PdRb₂I₂Br₄ [I4/mmm], positive charge carriers (holes) by HSE06 + spin-orbit coupling → thermoelectric power (TEP) at 300 K with doping of 1e+18 per cubic centimetre 504 μV/K, thermoelectric power (TEP) at 300 K with doping of 1e+19 per cubic centimetre 312 μV/K, thermoelectric power (TEP) at 300 K with doping of 1e+20 per cubic centimetre 155 μV/K, thermoelectric power (TEP) at 300 K with doping of 1e+21 per cubic centimetre 70 μV/K